Calculated properties

CaMgO2, (010) film, about 9 Å thick, with Cu for the outermost Mg / PBEsol+U+D3 / magnetization M: 0.1 Bohr magnetons per atom
monoclinic RaMn₂O₃ (space group C2/m), neutral F interstitial defect (Fᵢ), 36-atom cell / HSE06 hybrid DFT / displacement d_max of the most displaced host atom: 0.536 Å
hexagonal RuCo₅Cu₂ (space group P6̄m2), Ni-for-Cu substitution (Ni_Cu), 25% Ni / r2SCAN meta-GGA / density of states within about 0.4 eV of the Fermi energy: 0.796 states/eV per atom / spin polarization ratio near the Fermi energy: -47.76 % / net spin magnetic moment per cell: 20.5 μ_B / maximum local spin moment: 2.018 μ_B
monoclinic Ga₆As₅Sb (space group Cm) / GGA-PBEsol / cell volume per atom: 24 Å3/atom
V4W3Cr (space group P4/mmm), (110) surface, 8.5 Å film / r2SCAN meta-GGA / avg. NN distance rNN: 2.530 Å / height difference between the highest and lowest nuclei in the film: 6.452 Å / minimum atomic pair distance r_min: 2.393 Å
monoclinic ScSbSeTe₂ (space group C2/m), neutral vacant Te site (Va_Te) (next to 3 Sb), 30-atom cell, from the pure elements / r²SCAN-L (remark: doubtful: it includes the strain energy of another functional's geometry) / defect formation energy: 1.2 eV
hexagonal V₄N₂PAs (space group P6̄m2), C-for-N substitution (C_N), 1 in 8 / GGA-PBEsol / substitutional energy: 0.9 eV
tetragonal WO₃ (space group P4̄2₁m), In-for-W substitution (In_W), 1 in 8 / DD-RSH-CAM (remark: doubtful) / computed largest eigenvalue gap in the neighborhood of the Fermi level: 2.284 eV [observed: undoped WO3 (phase not stated): band gap 2.6 eV (direct)]